Calculated properties

## CaPdPtGe2 (calcium palladium platinum germanide) (I-4m2), (100) surface, film thickness 4.3 Å
optB88-vdW results
density of states within about 0.2 eV of the Fermi energy: 0.670 states/eV per atom

## CaPtZnAl2 (I4mm), (100) surface, 12.4 Å film
HSE06 results
density of states within about 0.2 eV of the Fermi energy: 0.456 states/eV per atom

## Y-Au compound YAu (Cmcm), (100) surface, film thickness 11.1 Å
HSE06 results
density of states within about 0.2 eV of the Fermi energy: 0.601 states/eV per atom

## Lu-Pt-Sn compound LuPtSn (P-62m), (10-10) surface, film thickness 12.8 Å
PBEsol results
density of states within about 0.2 eV of the Fermi energy: 0.521 states/eV per atom

## Fe2CoPt3, (010) film, about 11 Å thick ({110} on the underlying tetragonal axes), with Ru for the outermost Fe
mBEEF results
density of states within about 0.2 eV of the Fermi energy: 0.676 states/eV per atom
electron spin polarization in an energy window around EF: -29.65 %
max. atomic spin moment ms: 3.300 μ_B

## Sc-In-Al compound Sc5In2Al (I4/mmm)
r2SCAN+D3(BJ)-ATM results
density of states within about 0.2 eV of the Fermi energy: 1.088 states/eV per atom

## ZrTiAs (zirconium titanium arsenide), (100) thin film, thickness ~8 Å, Ta replacing the outermost Ti atoms
r2SCAN results
density of states within about 0.2 eV of the Fermi energy: 0.727 states/eV per atom

## TiTe4 (P4/mcc), (110) surface, 13.7 Å film
r2SCAN+SOC results
density of states within about 0.2 eV of the Fermi energy: 0.301 states/eV per atom

## V-Au compound V8Au (I4/mmm), (110) surface, film thickness 6.3 Å
HISS results
density of states within about 0.2 eV of the Fermi energy: 0.749 states/eV per atom

## W-Cr compound W2Cr (Cmcm), (001) surface, film thickness 10.9 Å
PBEsol results
density of states within about 0.2 eV of the Fermi energy: 0.817 states/eV per atom

## NiHf2GeSi (C2/m)
BEEF-vdW results
density of states within about 0.2 eV of the Fermi energy: 0.529 states/eV per atom

## La-Y-Ir-Ga compound LaYIrGa, (010) thin film, film thickness ~10 Å, plane indexed on the ordered lattice
vdW-DF-C09 results
density of states within about 0.2 eV of the Fermi energy: 0.801 states/eV per atom

## Ba-Sr-Ca compound Ba3Sr2Ca (Cmmm), (100) surface, film thickness 13.3 Å
optB88-vdW results
remark: doubtful
density of states within about 0.2 eV of the Fermi energy: 1.338 states/eV per atom

## Ba-Au-Al compound BaAu2Al3 (C2/m), (110) surface, film thickness 12.5 Å
MS0 results
density of states within about 0.2 eV of the Fermi energy: 0.461 states/eV per atom

## RuSrPF (P4/nmm), (100) surface, film thickness 6.0 Å
PBEsol results
density of states within about 0.2 eV of the Fermi energy: 0.485 states/eV per atom

## Mg7Sn (I4/mmm), (100) surface, 8.9 Å film
BEEF-vdW results
remark: doubtful
density of states within about 0.2 eV of the Fermi energy: 0.441 states/eV per atom

## Hf-Rh-In compound Hf2Rh2In (P4/mbm), (100) surface, film thickness 11.3 Å
r2SCAN results
remark: doubtful
density of states within about 0.2 eV of the Fermi energy: 0.475 states/eV per atom

## Pt-Ag compound Pt3Ag (R-3m), (11-20) surface, film thickness 4.1 Å
r2SCAN+SOC results
density of states within about 0.2 eV of the Fermi energy: 1.360 states/eV per atom

## Pt-Pd-Ni compound Pt2Pd2Ni5 (C2/m), (100) surface, film thickness 15.6 Å
HISS results
remark: doubtful: the cells may be in different spin or electronic states, so their differences needn't come from the stated change
density of states within about 0.2 eV of the Fermi energy: 0.223 states/eV per atom
electron spin polarization in an energy window around EF: -18.00 %
max. atomic spin moment ms: 1.407 μ_B

## CeFe2P2 (I4/mmm), (100) surface, 7.6 Å film
PBEsol results
density of states within about 0.2 eV of the Fermi energy: 1.109 states/eV per atom

## Sr-Pd-Al compound SrPdAl3, (100) thin film, slab thickness of about 13 Å
HSE06 results
remark: doubtful
density of states within about 0.2 eV of the Fermi energy: 0.408 states/eV per atom

## Hf3RhCo2Al3 (P-62m)
r2SCAN+rVV10 results
density of states within about 0.2 eV of the Fermi energy: 0.598 states/eV per atom

## La5Se4S (I4/mmm)
r2SCAN+SOC results
density of states within about 0.2 eV of the Fermi energy: 0.576 states/eV per atom

## Hf-Rh-Pt-In compound HfRhPtIn, (100) thin film, thickness ~8 Å, Tl replacing the outermost In atoms
PBEsol results
density of states within about 0.2 eV of the Fermi energy: 0.634 states/eV per atom